First-principles data

compound & space group & system & functional & remark & result \\
\hline
Mo(110) with one threefold-site O atom per two top-layer Mo atoms (2×1 periodicity) & - & C atom (bonded to H and 2 C; one of 5 alike) of intact adsorbed aniline, coverage 0.89 per nm² & r²SCAN on r²SCAN+rVV10 geometries & - & C Bader charge (ground state) -0.01 e; Bader charge of C with the core hole (hole charge included) -1.24 e; ΔN$_{Bader}$ of the adsorbate (core-hole state minus ground state, overestimates charge transfer) 0.61; spread of the C 1s initial-state shifts across like atoms (highest minus lowest) 0.19 eV \\
O_i in amorphous InGaZnO$_4$ with a low mass density of 5.53 g/cm³ & - & charge 0, as a peroxide ion, with O bonded to In at 2.29 Å, In at 2.29 Å, and O bonded to In at 2.12 Å, In at 2.22 Å, In at 2.31 Å & r2SCAN & a learned potential made the glass & O–O bond length 1.529 angstrom; wavenumber of the highest harmonic normal mode of the defect in a frozen host 812 cm^-1; mean Bader charge on those oxygen atoms -0.72 e \\
gaseous SnMe2F2 & - & name: difluorodimethyltin & r²SCAN-D4//ωB97X-D3(BJ) & not checked against measurements & VIE 10.46 eV; adiabatic ionization energy 9.86 eV; adiabatic electron affinity 0.68 eV; vertical detachment energy of the anion 2.42 eV \\
an isolated pair of neutral Kr and Au atoms & - & lowest electronic state found, relative to the separate atoms & scalar-relativistic LDA & not checked against measurements & pair interaction energy at an interatomic distance of 0.35 Å 9677.2 eV; pair interaction energy at an interatomic distance of 0.4 Å 6672.7 eV; pair interaction energy at an interatomic distance of 0.45 Å 4701.2 eV; pair interaction energy at an interatomic distance of 0.5 Å 3340.6 eV; pair interaction energy at an interatomic distance of 0.6 Å 1780.0 eV; pair interaction energy at an interatomic distance of 0.7 Å 1028.7 eV \\
TiN(111) fully covered by NH groups sitting where the next N atoms would be & - & reaction N-H* + MoO2Cl2 → N-MoO2Cl* + HCl, 0.93 nm² cell & optB88-vdW//r²SCAN+rVV10 & r2SCAN+rVV10 missed its lab check on barriers; crowded by its periodic images; the adsorbed molecule is an ion & activation energy E$_a$ referenced to the adsorbed state 1.25 eV \\
O-vacancy defect near the interface of an amorphous SiO$_2$ film on amorphous InGaZnO$_4$ (model #2) & - & 6.6 Å into the amorphous InGaZnO4 from interface 1, total charge +1, reaction: H in the O vacancy → the vacancy + H on a nearby anion & HSE06 & one path at one site in one model; the products have a lower arrangement; not checked against measurements & energy of the transition state relative to the final state 1.21 eV; energy of reaction (final minus initial state) 0.21 eV \\
gaseous AlH2(OtBu) & - & name: (tert-butoxo)dihydridoaluminium & ωB97M-V//ωB97X-D3(BJ) & - & oxygen 2p content of the orbital vacated by vertical electron removal 47 %; carbon 2p content of the orbital vacated by vertical electron removal 24 %; hydrogen 1s content of the orbital vacated by vertical electron removal 23 %; rms radius of the orbital vacated by ionization without geometry relaxation 2.0 angstrom \\
HfO$_2$:Ce (6.25 cat%) in the monoclinic P21/c phase & - & clamped to the polar phase's (111) plane at +2% biaxial strain, in its own lowest orientation, one quasi-random Hf30Ce2O64 cell & r²SCAN+rVV10 & - & volume/cation 33.67 Å3; average in-plane normal stress, (σ$_1$ + σ$_2$)/2, tension positive -2.1 GPa \\
the aqueous cleavage of the Si-O bond of Si(NH2)2(OH)-OSiH3 (a cluster model of silicon oxynitride) by HF2⁻ & - & 3 further explicit waters, etchant at 1 mol/L, a second alternative to the lowest path found, associative path & ωB97M-V/C-PCM//B3LYP-D4 & this method missed its lab check & ΔG‡(25 °C, largest rise from reactants or any earlier minimum) 71.5 kJ mol⁻¹ \\
the reaction Al(C2H5)(MeCp)* → Al(MeCp)* + C2H5* on Al/Sc-terminated Al3Sc(111) & - & - & optB88-vdW//rev-vdW-DF2 & the same calculation in rev-vdW-DF2 missed its lab check & activation barrier relative to the adsorbed reactant 0.66 eV \\
bare Si(100), with buckled dimers (p(2×2)) & - & etch step CH3Cl(g) → CH3 (on 1 Si) + Cl (on 1 Si) (CH3Cl breaking its C-Cl bond), 1.18 nm² cell & transition-state theory on RPBE//r²SCAN+rVV10 & not checked against measurements & log10 of the rate of passing over the activation barrier in s⁻¹ per available site, gas reactant at 1 Torr, 600 °C 0.8 \\
ruthenium & P6$_3$/mmc & Ag_Ru at the (10-12) CTB & RPBE on r²SCAN geometries & not checked against measurements; the reference site may not be converged & ΔE$_{seg}$ (smaller-volume site in the fault plane, negative = segregation favored) 0.123 eV; segregation energy at the lowest-energy site near the fault (negative = bound) -0.516 eV \\
w-ZnO:Be with Be at 8.33% of cation sites & - & (0001) film at 0% biaxial strain, one quasi-random Zn44Be4O48 cell & r2SCAN & not checked against measurements & longitudinal acoustic velocity along c (open circuit) 6.66 km s⁻¹ \\
gas-phase dissociation InMe2(SiCl3) → InMe2 + SiCl3 & - & - & PBE0-D3(BJ)//ωB97X-D3(BJ) & not checked against measurements & dissociation energy at 0 K 2.73 eV \\
[Co(OH)(H$_2$O)$_5$]+ (solvent: water) & - & octahedral, quartet & ωB97M-V/SMD//B3LYP-D4 with no outer waters & - & HOMO energy -9.540 eV; lowest unoccupied MO energy (orbital may be spatially diffuse) 0.444 eV; ΔG$_{solv}$ (implicit solvent) -363.7 kJ mol⁻¹; molecular dipole moment referenced to the center of mass 7.21 D \\
gaseous SnH3Ph & - & name: trihydrido(phenyl)tin & ωB97X-D3(BJ) & - & ZPE 3.043 eV \\
rhodium aluminide & Pm-3m & suspended 0.98 nm diameter [110]-oriented nanowire, 24 atoms per repeat, as Al12Rh12, 300 K, current along the wire & RPBE on rescaled r²SCAN geometries & not checked against measurements & ballistic conductance at E − E$_F$ = -0.2 eV 5.31 G₀; ballistic conductance at E − E$_F$ = -0.1 eV 6.53 G₀; ballistic conductance at E − E$_F$ = +0.1 eV 5.30 G₀; ballistic conductance at E − E$_F$ = +0.2 eV 7.46 G₀ \\
amorphous SiO2 with 2.1 OSiMe3 and 2.1 OH per nm² & - & O atom (in O4Ru; bonded to Ru, and to Si of the surface) of reacted RuO4 (turned into CH3O4Ru (with CH3 from the slab, on Si)), coverage 0.69 per nm² & HSE06 ΔSCF on r²SCAN+rVV10 geometries & not checked against measurements; one small patch, and a learned potential made the glass; the surface is metastable, as it has a lower form; other products may be lower & O 1s core-electron binding energy shift (ΔCEBE) relative to O bound to Ru in an isolated RuO$_4$ molecule -2.97 eV \\
gas-phase reaction SiCl4 → SiCl3 + Cl & - & - & ωB97M-V//PBE0-D3(BJ) & - & ΔH$_r$(T = 298 K) 462.3 kJ mol⁻¹ \\
amorphous In-Ga-Zn oxide (In:Ga:Zn = 4:2:3) & - & O atom (bonded to 3 In and 1 Ga; 3.54 Å from the defect) at interstitial H (charge +1; as a hydroxyl; nearest metals Zn at 2.5 Å, Zn at 2.5 Å, In at 2.5 Å, Ga at 2.8 Å and Ga at 2.8 Å) & r2SCAN & not checked against measurements; a learned potential made the glass; without the cell's charged background, about 0.2 eV higher per unit of positive charge; with the core hole its sign may differ & O 1s XPS binding energy shift (initial-state approximation) referenced to the mean of all O sites in the defect-free film 0.59 eV; initial-state ΔBE(O 1s) vs. the same atom without the defect 0.06 eV \\
a-SiCN:H with 39 at.% H (modeled as Si$_{36}$N$_{22}$C$_{28}$H$_{54}$) & - & reaction Si-C + H2 → Si-H + H-C of one molecule with one Si-C bond, at one 1.89 Å bond picked as typical, with the attacked Si bonded to 1 N and 3 C, and the leaving C to 4 Si at angles of 89°, 104° and 132° to the bond & r²SCAN on r²SCAN+rVV10 geometries & barely checked against measurements; the glass is a bond-switching model; probably about 0.2 eV too low, to judge by coupled cluster on molecules & TS energy (relative to the isolated molecule and bare glass) 3.31 eV; energy barrier relative to the most stable pre-reaction complex at the bond 3.12 eV \\
zinc & P6$_3$/mmc & coherent twin interface on the (10-12) plane & RPBE on r²SCAN geometries & not checked against measurements & fault energy per unit area 149 mJ/m² \\
brookite (TiO$_2$)_8 cell with 1 O missing and 2 B occupying Ti positions & - & lowest arrangement found, stress-free & PBEsol & the same calculation in r2SCAN+rVV10 missed its lab check; the rutile cell is probably only metastable; the brookite cell is partly reconstructed; these methods wrongly put other TiO2 phases below rutile; the brookite cell's phonons weren't tested & ΔE vs. rutile -104.5 meV per formula unit \\
the gas-phase reaction cyclo[C(CH3)CH2CH2CH2CH2CH] → cyclo[C(CH3)CHCH2CH2CH2CH] + H & - & - & PBE0-D3(BJ) & not checked against measurements & ΔH$_r$(T = 298 K) 337.5 kJ mol⁻¹; reaction entropy at 298 K and 1 bar 135 J/(mol K) \\
gas-phase dissociative electron attachment e⁻ + GeH3(SMe) → GeH2(SMe) + H⁻ & - & - & PBE0-D3(BJ)//ωB97X-D3(BJ) & not checked against measurements & 0 K thermochemical limit for the reaction 2.69 eV \\
the gas-phase reaction V(NHMe)4 → VH(NHMe)3 + HN=CH2 & - & - & CCSD(T)//PBE0-D3(BJ) & not checked against measurements; the saddle lies below the separated products & ΔH^‡(298 K), single step 177.9 kJ mol⁻¹ \\
a-In–Ga–Zn–O with cation ratio In:Ga:Zn = 1:3:6 & - & Ga atom (bonded to 4 O; 2.48 Å from the defect) at an O vacancy holding two H (charge 0; as two H on metals; the missing O was bonded to 1 In, 1 Ga and 2 Zn; nearest metals Ga at 1.8 Å, Zn at 1.8 Å, Zn at 2.5 Å, In at 2.9 Å and Zn at 3.5 Å) & r2SCAN & such values missed their lab check; a learned potential made the glass; includes a lasting rearrangement of the glass; the sign means little, as η is near 1 & ⁷¹Ga NMR quadrupolar coupling parameter C_Q -16.8 MHz; electric field gradient asymmetry parameter 0.93 \\
[Pb(C$_5$H$_7$O$_2$)(H$_2$O)$_3$]+ (solvent: water) & - & roughly square pyramidal, singlet, ligand bound by 2 carbonyl O; ligand, in any protonation state: acetylacetonate & B3LYP-D4/C-PCM with no outer waters & - & shortest bond length from Pb to the ligand's carbonyl O 2.355 Å; longest bond length from Pb to the ligand's carbonyl O 2.368 Å; length of the shortest Pb–OH₂ bond 2.627 angstrom; largest Pb–O$_w$ bond distance 2.840 angstrom \\
the reaction Ir(CH2CHCH2)(CO)* → Ir(CO)* + CH2CHCH2* on Ir(111) & - & - & r²SCAN+rVV10//rev-vdW-DF2 & this method puts whole depositions too far uphill & reaction energy E$_{rxn}$, non-interacting separate adsorbates 0.27 eV \\
SiHCl$_2$* on the Ni-terminated δ-Ni$_2$Si(100) surface (axes b < a < c) & - & - & optB88-vdW//rev-vdW-DF2 & the same calculation in rev-vdW-DF2 missed its lab check & ΔE$_f$ (vs. HCl(g), SiH$_4$(g), H$_2$(g)) -3.24 eV \\
porous organosilicate glass (SiCOH) with a CH3:Si ratio of 2:3 (Si$_{27}$C$_{18}$O$_{45}$H$_{54}$ model) & - & reaction Si-CH3 + H2 → Si-H + CH4 of one molecule with one Si-CH3 bond, at one 1.84 Å bond picked as typical, with the attacked Si bonded to 3 O and 1 C, and the leaving C to 3 H and 1 Si at angles of 111°, 111° and 111° to the bond, in the product & r²SCAN+rVV10 & the glass is a bond-switching model & internuclear distance r between the target silicon and the molecule's hydrogen atom that attacks it 1.47 angstrom \\
the aqueous equilibrium [WO2(OH)2(H2O)2] + H2O2 ⇌ [WO(O2)(OH)2(H2O)2] + H2O & - & ligand, in any protonation state: peroxide & PBE0-D3(BJ)/SMD//B3LYP-D4 with no outer waters & not checked against measurements, and ωB97M-V/SMD's mean absolute error on binding constants is 8.1 log units & log K value for the reaction at 25 °C 2.0 \\